compound & case & functional & remark & thermochemical onset at 0 K [eV] \\
\hline
gas-phase dissociative electron attachment e⁻ + TeMe(OtBu) → Te(OtBu)⁻ + CH3 & - & PBE0-D3(BJ)//ωB97X-D3(BJ) & not checked against measurements & 0.43 \\
gas-phase dissociative ionization e⁻ + Se(NH2)(NEt2) → Se(NH2)⁺ + NEt2 + 2 e⁻ & - & CCSD(T)//ωB97X-D3(BJ) & not checked against measurements & 10.49 \\
gas-phase dissociative ionization e⁻ + MnCp(CO)(NH3) → MnCp(CO) + NH3⁺ + 2 e⁻ & - & PBE0-D3(BJ)//ωB97X-D3(BJ) & not checked against measurements; a ground state's spin is unsure & 10.45 \\
gas-phase dissociative ionization e⁻ + Ru(CO)3(NCMe) → Ru(CO)2(NCMe)⁺ (rearranged) + CO + 2 e⁻ & NCMe: acetonitrile & ωB97M-V//ωB97X-D3(BJ) & not checked against measurements; far from the other functionals & 7.66 \\
gas-phase ion-pair formation e⁻ + MnCp(CO)2(OH2) → MnCp(CO)2⁻ + H2O⁺ + e⁻ & - & ωB97M-V//ωB97X-D3(BJ) & not checked against measurements; the double hybrid and the other functionals disagree & 11.83 \\
gas-phase dissociative ionization e⁻ + AlCl(NMe2)2 → Al(NMe2)2 + Cl⁺ + 2 e⁻ & - & CCSD(T)//ωB97X-D3(BJ) & not checked against measurements & 18.14 \\
dissociative electron attachment to gas-phase TeH(NiPr$_2$) yielding H⁻ and Te(NiPr$_2$) & - & r²SCAN-D4//ωB97X-D3(BJ) & not checked against measurements & 1.63 \\
the gas-phase dissociative ionization e⁻ + Pt(OH)(Me-amd) → Pt(Me-amd)⁺ + OH + 2 e⁻ & Me-amd: N,N'-dimethylacetamidinato & PBE0-D3(BJ)//ωB97X-D3(BJ) & not checked against measurements & 10.31 \\
Cl⁻ formation from gaseous PCl$_2$(NiPr$_2$) by electron-induced ion-pair dissociation, leaving PCl(NiPr$_2$)⁺ & - & r²SCAN-D4//ωB97X-D3(BJ) & not checked against measurements & 6.28 \\
electron-attachment-induced cleavage of vapor-phase MnBr(CO)3 into neutral Mn(CO)3 and the atomic bromine anion & - & CCSD(T)//ωB97X-D3(BJ) & not checked against measurements; some of this molecule's thresholds have a large triples correction; spin-contaminated & 0.72 \\
gas-phase dissociative ionization e⁻ + TeH(hmds) → Te(hmds) + H⁺ + 2 e⁻ & hmds: bis(trimethylsilyl)amido & PBE0-D3(BJ)//ωB97X-D3(BJ) & not checked against measurements & 16.12 \\
gas-phase dissociative electron attachment e⁻ + ScCl2(OSiMe3) → ScCl(OSiMe3)⁻ + Cl & - & ωB97M-V//ωB97X-D3(BJ) & not checked against measurements & 4.07 \\